crystal; system; functional; remark; mean O 1s binding energy shift in the initial-state approximation, relative to the same atoms without the defect [eV]
a-InGaZnO (In:Ga:Zn = 2:3:1); "10 O atoms (those within 4 Å of the defect) at interstitial H (charge -1; as H on metal; nearest metals In at 1.7 Å, Zn at 2.7 Å, Zn at 2.9 Å, Ga at 3.3 Å and Ga at 3.8 Å)"; DFT (r2SCAN); "not checked against measurements; a learned potential made the glass; usually not the lowest form at this charge; includes a lasting rearrangement of the glass; without the cell's charged background, about 0.2 eV higher per unit of positive charge"; 0.00
amorphous gallium zinc oxide with an atomic Ga:Zn ratio of 1:2; "13 O atoms (those within 4 Å of the defect) at an O vacancy (charge 0; the missing O was bonded to 2 Ga and 1 Zn; nearest metals Zn at 1.5 Å, Ga at 1.9 Å, Ga at 2.4 Å, Zn at 3.2 Å and Zn at 3.4 Å)"; DFT (r2SCAN); "not checked against measurements; a learned potential made the glass"; 0.00
a-InGaZnO (In:Ga:Zn = 2:1:2); "12 O atoms (those within 4 Å of the defect) at an O vacancy holding one H (charge +1; as H on metal; the missing O was bonded to 1 In and 3 Zn; nearest metals Zn at 1.9 Å, Zn at 2.3 Å, Zn at 2.5 Å, In at 2.8 Å and Zn at 3.8 Å)"; DFT (r2SCAN); "not checked against measurements; a learned potential made the glass; without the cell's charged background, about 0.2 eV higher per unit of positive charge"; -0.05
amorphous gallium zinc oxide with an atomic Ga:Zn ratio of 5:1; "15 O atoms (those within 4 Å of the defect) at an O vacancy (charge +2; the missing O was bonded to 3 Ga; nearest metals Ga at 1.8 Å, Ga at 2.4 Å, Ga at 2.6 Å, Ga at 2.9 Å and Ga at 3.3 Å)"; DFT (r2SCAN); "not checked against measurements; a learned potential made the glass; includes a lasting rearrangement of the glass; without the cell's charged background, about 0.2 eV higher per unit of positive charge"; 0.11
a-InGaZnO (In:Ga:Zn = 3:1:1); "12 O atoms (those within 4 Å of the defect) at interstitial H (charge -1; as H on metal; nearest metals Ga at 1.8 Å, In at 1.9 Å, Zn at 3.0 Å, In at 3.4 Å and In at 3.4 Å)"; DFT (r2SCAN); "not checked against measurements; a learned potential made the glass; usually not the lowest form at this charge; without the cell's charged background, about 0.2 eV higher per unit of positive charge"; -0.15
amorphous indium zinc oxide with an atomic In:Zn ratio of 1:2; "11 non-hydroxyl O atoms (those within 4 Å of the defect) at interstitial H (charge -1; as a hydroxyl; nearest metals Zn at 2.2 Å, Zn at 2.4 Å, Zn at 2.5 Å, Zn at 2.5 Å and Zn at 2.6 Å)"; DFT (r2SCAN); "not checked against measurements; a learned potential made the glass; it may ionize in a larger cell; metals trap two of the electrons, and in HSE06 such forms are almost never as stable as charge +1; includes a lasting rearrangement of the glass; without the cell's charged background, about 0.2 eV higher per unit of positive charge"; 0.11
amorphous gallium zinc oxide with an atomic Ga:Zn ratio of 1:5; "12 non-hydroxyl O atoms (those within 4 Å of the defect) at interstitial H (charge -1; as a hydroxyl; nearest metals Zn at 2.5 Å, Zn at 2.5 Å, Zn at 3.3 Å, Zn at 3.4 Å and Zn at 3.6 Å)"; DFT (r2SCAN); "not checked against measurements; a learned potential made the glass; it may ionize in a larger cell; metals trap two of the electrons, and in HSE06 such forms are almost never as stable as charge +1; without the cell's charged background, about 0.2 eV higher per unit of positive charge"; -0.02
amorphous In-Zn oxide (In:Zn = 2:1); "13 non-hydroxyl O atoms (those within 4 Å of the defect) at interstitial H (charge -1; as a hydroxyl; nearest metals In at 2.2 Å, In at 2.5 Å, Zn at 2.5 Å, In at 2.9 Å and Zn at 3.2 Å)"; DFT (r2SCAN); "not checked against measurements; a learned potential made the glass; it may ionize in a larger cell; metals trap two of the electrons, and in HSE06 such forms are almost never as stable as charge +1; without the cell's charged background, about 0.2 eV higher per unit of positive charge"; 0.02
a-InGaZnO (In:Ga:Zn = 4:1:1); "11 O atoms (those within 4 Å of the defect) at an O vacancy holding one H (charge -1; as H on metal; the missing O was bonded to 3 In; nearest metals In at 2.0 Å, In at 2.1 Å, In at 2.3 Å, In at 3.1 Å and In at 3.3 Å)"; DFT (r2SCAN); "not checked against measurements; a learned potential made the glass; metals trap two of the electrons, and in HSE06 such forms are almost never as stable as charge +1; includes a lasting rearrangement of the glass; without the cell's charged background, about 0.2 eV higher per unit of positive charge"; -0.16
amorphous InGaZnO4 (cooled at 3 K/ps); "11 non-hydroxyl O atoms (those within 4 Å of the defect) at interstitial H (charge -1; as a hydroxyl; nearest metals Zn at 2.5 Å, In at 2.6 Å, In at 2.7 Å, In at 2.7 Å and In at 2.7 Å)"; DFT (r2SCAN); "not checked against measurements; a learned potential made the glass; metals trap two of the electrons, and in HSE06 such forms are almost never as stable as charge +1; includes a lasting rearrangement of the glass; without the cell's charged background, about 0.2 eV higher per unit of positive charge"; -0.03
amorphous indium gallium oxide with an atomic In:Ga ratio of 2:1; "16 O atoms (those within 4 Å of the defect) at an O vacancy with one H 2.6 Å away (charge -1; as H on metal; the missing O was bonded to 3 In and 1 Ga; the metals nearest to the vacant site are In at 1.7 Å, Ga at 2.2 Å, In at 2.2 Å, Ga at 2.5 Å and Ga at 3.5 Å)"; DFT (r2SCAN); "not checked against measurements; a learned potential made the glass; metals trap two of the electrons, and in HSE06 such forms are almost never as stable as charge +1; without the cell's charged background, about 0.2 eV higher per unit of positive charge"; 0.14
a-InGaZnO (In:Ga:Zn = 3:2:1); "14 non-hydroxyl O atoms (those within 4 Å of the defect) at interstitial H (charge +1; as a hydroxyl; nearest metals Ga at 2.3 Å, Zn at 2.5 Å, Ga at 2.7 Å, In at 2.7 Å and Ga at 3.0 Å)"; DFT (r2SCAN); "not checked against measurements; a learned potential made the glass; without the cell's charged background, about 0.2 eV higher per unit of positive charge"; 0.12